Calculated properties

* S at the coincidence-site-lattice (CSL) interface of Cu(111) and trigonal Ta2N(0001) with Ta termination, most compressed Cu site substituted (one solute per 0.72 nm²), 13:9 commensurate cells, misorientation 13.9°, Ta2N strains -1.2% and -1.2%: r2SCAN (remark: not checked against measurements; an idealized interface, with no sites tried inside the Ta2N) E_seg vs. substitutional solute in bulk Cu (E_seg < 0: segregation favored) -0.80 eV
* S at the Σ5 symmetric tilt grain boundary on the (210) plane with [001] tilt axis in fcc Cu, replacing copper 1.1 Å from the grain-boundary plane, one solute atom for every 0.86 nm²: r2SCAN (remark: this method missed its lab check) E_seg vs. substitutional solute in bulk Cu (E_seg < 0: segregation favored) -1.16 eV
* Sn at the coincidence boundary between Cu (111) and hexagonal wurtzite AlN (000-1) terminated by N, solute coverage 1 atom per 0.72 nm², 13:9 coincidence cell, 13.9° rotation, AlN strained -2.2% and -2.2%: PBEsol (remark: not checked against measurements; an idealized interface, with no sites tried inside the AlN) segregation energy at the most stable site, relative to a substitutional site in bulk Cu (negative = favorable segregation) -0.95 eV
* In at the Ta-terminated Cu(111)/B1-TaN(111) coincidence interface, most compressed Cu site substituted (one solute per 0.72 nm²), 13:9 commensurate cells, misorientation 13.9°, TaN strains -2.3% and -2.3%: r2SCAN (remark: not checked against measurements; an idealized interface, with no sites tried inside the TaN; the partner has distorted) E_seg vs. substitutional solute in bulk Cu (E_seg < 0: segregation favored) 0.76 eV
* Mg at the Cu(111)/3C-SiC(111) coincidence interface with Si-terminated SiC, Cu replaced by a solute atom 1.0 Å from the interface, coverage one solute per 0.72 nm², 13 and 9 surface cells matched, relative rotation 13.9°, SiC strained -1.4% and -1.4%: r2SCAN (remark: not checked against measurements; an idealized interface, with no sites tried inside the SiC) E_seg vs. substitutional solute in bulk Cu (E_seg < 0: segregation favored) -0.27 eV
* aluminum at the coincidence-lattice interface between the (001) faces of Cu and TiN, most compressed Cu site substituted (one solute per 0.83 nm²), 13:9 commensurate cells, misorientation 33.7°, TiN strains 1.5% and 1.5%: r2SCAN (remark: not checked against measurements; an idealized interface, with no sites tried inside the TiN) E_seg vs. substitutional solute in bulk Cu (E_seg < 0: segregation favored) -0.09 eV
* Cu(111)/bcc Ta(110) CSL heterointerface containing Pt, substituting on the most compressed Cu site, one solute atom per 0.78 nm², matched at 14:10 surface cells, rotated by 10.2°, Ta strained by 3.1% and -2.7%: r2SCAN (remark: not checked against measurements; an idealized interface, with no sites tried inside the Ta) E_seg vs. substitutional solute in bulk Cu (E_seg < 0: segregation favored) 0.11 eV
* F at the coincidence interface of Cu(111) with β-Si3N4(0001), one solute atom per 0.50 nm², matched at 9:1 surface cells, rotated by 0°, Si3N4 strained by -0.3% and -0.3%: r2SCAN (remark: not checked against measurements; an idealized interface, with no sites tried inside the Si3N4) segregation energy at the most stable site, relative to a substitutional site in bulk Cu (negative = favorable segregation) -2.69 eV
* Mn at the Cu(111)/α-quartz SiO2(0001) coincidence interface with O-terminated SiO2, solute coverage 1 atom per 0.66 nm², 4:1 coincidence cell, 0° rotation, SiO2 strained 2.8% and 2.8%: r2SCAN (remark: not checked against measurements; an idealized interface, with no sites tried inside the SiO2) segregation energy at the most stable site, relative to a substitutional site in bulk Cu (negative = favorable segregation) -1.20 eV
* Zr impurity at the coincidence-matched Cu(111)/bilayer-graphene heterointerface, one solute in every 0.66 nm², 12:13 surface cells coincident, 16.1° twist, graphene lattice strained by -1.5% and -1.5%: rev-vdW-DF2 (remark: not checked against measurements; an idealized interface, with no sites tried inside the graphene) segregation energy at the most stable site, relative to a substitutional site in bulk Cu (negative = favorable segregation) -0.85 eV
* Pt at the Cu(111)/Ru(0001) coincidence interface, one impurity atom per 0.72 nm², near-coincidence match of 13:12 surface cells, in-plane rotation 16.1°, misfit accommodated by straining the ruthenium -2.7% and -2.7%: RPBE (remark: not checked against measurements; an idealized interface, with no sites tried inside the Ru) segregation energy at the most stable site, relative to a substitutional site in bulk Cu (negative = favorable segregation) -0.02 eV